First-principles data

When R3m InGaZnO₄ with 11.1% of the In atoms replaced by Te (1.4×10²¹ cm⁻³) (crystalline, separate Ga and Zn layers, periodic dopants (q = 0, site sym. m), undoped r2SCAN cell, w/o SOC) is calculated with LAK on r²SCAN geometries (remark: the same calculation in HSE06 missed its lab check; another form is close in energy, and other methods may prefer it), the Fermi level relative to the valence band maximum is 3.281 eV, the optical band gap widening is 1.314 eV, the electron effective mass from the plasma frequency is 0.515 m_e and the plasma energy Ep without background dielectric screening is 1.91 eV.
We ran TASK on r²SCAN geometries on the F-43m phase of BP with Te-for-P substitution at 6.25% of the P positions (doping level 2.7×10²¹ cm⁻³) (neutral dopants arranged periodically, fixed undoped r2SCAN cell, without spin-orbit interaction) (remark: the same calculation in HSE06 missed its lab check) and found that its Fermi level relative to the valence band maximum is 1.883 eV, its electron effective mass from the plasma frequency is 0.418 m_e and its plasma energy Ep without background dielectric screening is 2.97 eV.
We ran LAK on r²SCAN geometries on anatase TiO2 (I41/amd) with H on 0.781% of the O sites (4.6×10²⁰ cm⁻³) (periodic array of neutral dopants, at the undoped r2SCAN lattice, no spin-orbit coupling) (remark: the same calculation in HSE06 missed its lab check) and found that its Fermi level relative to the valence band maximum is 2.980 eV, its electron effective mass from the plasma frequency is 0.848 m_e and its plasma energy Ep without background dielectric screening is 0.862 eV.
We ran r2SCAN meta-GGA on the F-43m phase of GaP with Sn-for-Ga substitution at 6.25% of the Ga positions (doping level 1.5×10²¹ cm⁻³) (neutral dopants arranged periodically, fixed undoped r2SCAN cell, without spin-orbit interaction) (remark: the same calculation in HSE06 missed its lab check; the sampled k-points may miss some valleys) and found that its Fermi level relative to the valence band maximum is 2.073 eV, its electron effective mass from the plasma frequency is 0.408 m_e and its plasma energy Ep without background dielectric screening is 2.28 eV.
We ran LAK on r²SCAN geometries on InN (P63mc) with Se on 6.25% of the N sites (2.0×10²¹ cm⁻³) (periodic array of neutral dopants, at the undoped r2SCAN lattice, no spin-orbit coupling) (remark: the same calculation in HSE06 missed its lab check) and found that its Fermi level relative to the valence band maximum is 2.320 eV, its optical band gap widening is 2.232 eV, its electron effective mass from the plasma frequency is 0.562 m_e and its plasma energy Ep without background dielectric screening is 2.22 eV.
We ran TASK on r²SCAN geometries on Pmc2₁ MgZnO₂ with an Ce-for-Mg substitution level of 3.12% (6.6×10²⁰ cm⁻³) (chemically ordered alloy, periodic neutral impurities, r2SCAN lattice of the undoped host, spin-orbit coupling neglected) (remark: the same calculation in HSE06 missed its lab check) and found that its Fermi level relative to the valence band maximum is 4.383 eV, its optical band gap widening is 0.609 eV, its electron effective mass from the plasma frequency is 0.499 m_e and its plasma energy Ep without background dielectric screening is 1.35 eV.
When cubic ZnS (F-43m) with Al on 6.25% of the Zn sites (1.6×10²¹ cm⁻³) (periodic array of neutral dopants, at the undoped r2SCAN lattice, no spin-orbit coupling) is calculated with r2SCAN meta-GGA (remark: the same calculation in HSE06 missed its lab check; the Fermi level is uncertain; the sampled k-points may miss some valleys), the Fermi level relative to the valence band maximum is 3.900 eV and the optical band gap widening is 1.341 eV.
We ran r2SCAN meta-GGA on CdTe (F-43m) at a substitutional Al doping level of 9.0×10²⁰ cm⁻³ (Cd-site dopant fraction x = 6.25%) (regular array of uncharged dopant atoms, r2SCAN+rVV10-optimized cell of the undoped host, spin-orbit effects omitted) (remark: the same calculation in HSE06 missed its lab check; the sampled k-points may miss some valleys) and found that its Fermi level relative to the valence band maximum is 2.291 eV, its optical band gap widening is 1.217 eV, its electron effective mass from the plasma frequency is 0.375 m_e and its plasma energy Ep without background dielectric screening is 1.82 eV.
We ran TASK on r²SCAN geometries on α-Ga₂O₃:Zr (R-3c) with 1.56% of Ga replaced by Zr (6.5 × 10^20 cm^-3) (neutral dopants arranged periodically, fixed undoped r2SCAN cell, without spin-orbit interaction) (remark: the same calculation in HSE06 missed its lab check) and found that its Fermi level relative to the valence band maximum is 5.431 eV, its electron effective mass from the plasma frequency is 0.395 m_e and its plasma energy Ep without background dielectric screening is 1.50 eV.
We ran r2SCAN meta-GGA on H-doped Zn₂SnO₄ (P₄₁₂₂) with 1.56% of the O sites substituted (7.7×10²⁰ cm⁻³) (dopants neutral and periodically repeated, neighbours 3 Zn and 1 Sn, cell held at the undoped r2SCAN lattice, Wyckoff site symmetry 1, SOC off) (remark: the same calculation in HSE06 missed its lab check; the Fermi level is uncertain) and found that its Fermi level relative to the valence band maximum is 2.954 eV and its optical band gap widening is 0.944 eV.
We ran r2SCAN meta-GGA on the F-43m phase of BAs with Se-for-As substitution at 3.12% of the As positions (doping level 1.1×10²¹ cm⁻³) (neutral dopants arranged periodically, fixed undoped r2SCAN cell, without spin-orbit interaction) (remark: the same calculation in HSE06 missed its lab check) and found that its Fermi level relative to the valence band maximum is 1.625 eV, its electron effective mass from the plasma frequency is 0.393 m_e and its plasma energy Ep without background dielectric screening is 2.00 eV.
When InGaZnO₄ (R3m) doped with tin to 4.9×10²⁰ atoms/cm³ (4% of the zinc sites) (non-SOC calculation, crystal with distinct Ga and Zn layers, ordered array of charge-neutral dopants, undoped lattice constants from r2SCAN) is calculated with r2SCAN meta-GGA (remark: the same calculation in HSE06 missed its lab check), the Fermi level relative to the valence band maximum is 2.742 eV and the optical band gap widening is 0.999 eV.
We ran LAK on r²SCAN geometries on Pmc2₁ MgZnO₂ with an Mo-for-Zn substitution level of 3.12% (6.6×10²⁰ cm⁻³) (ordered alloy, periodic array of neutral dopants, at the undoped r2SCAN lattice, site symmetry 1, no spin-orbit coupling) (remark: the same calculation in HSE06 missed its lab check; another form is close in energy, and other methods may prefer it) and found that its Fermi level relative to the valence band maximum is 3.574 eV, its optical band gap widening is 0.724 eV, its electron effective mass from the plasma frequency is 0.465 m_e and its plasma energy Ep without background dielectric screening is 1.40 eV.
We ran r2SCAN meta-GGA on rutile GeO₂:Sb (P42/mnm) with Sb_Ge on 2.08% of Ge sites, 7.5×10²⁰ cm⁻³ (neutral dopants arranged periodically, fixed undoped r2SCAN cell, without spin-orbit interaction) (remark: the same calculation in HSE06 missed its lab check) and found that its Fermi level relative to the valence band maximum is 3.297 eV, its optical band gap widening is 0.996 eV, its electron effective mass from the plasma frequency is 0.417 m_e and its plasma energy Ep without background dielectric screening is 1.57 eV.
When InGaZnO4 (R3m) with V on 11.1% of the Zn sites (1.4×10²¹ cm⁻³) (crystal with Ga and Zn in separate layers, periodic array of neutral dopants, at the undoped r2SCAN lattice, no spin-orbit coupling) is calculated with TASK on r²SCAN geometries (remark: the same calculation in HSE06 missed its lab check), the Fermi level relative to the valence band maximum is 4.025 eV and the optical band gap widening is 1.356 eV.
When chlorine-doped anatase TiO₂ (I41/amd), 1.56% O-site substitution, 9.1×10²⁰ cm⁻³ (periodic neutral dopants, r2SCAN lattice of the undoped material, dopant site symmetry m, SOC not included) is calculated with LAK on r²SCAN geometries (remark: the same calculation in HSE06 missed its lab check; another form is close in energy, and other methods may prefer it), the Fermi level relative to the valence band maximum is 3.137 eV, the electron effective mass from the plasma frequency is 0.969 m_e and the plasma energy Ep without background dielectric screening is 1.14 eV.